## Ba5SrCa2 [Pmc21]
r²SCAN results
orbital-resolved DOS at E_F for Ba 5d (eV⁻¹ per Ba atom): 0.43
orbital-resolved DOS at E_F for Sr 4d (eV⁻¹ per Sr atom): 0.27
orbital-resolved DOS at E_F for Ca 3d (eV⁻¹ per Ca atom): 0.19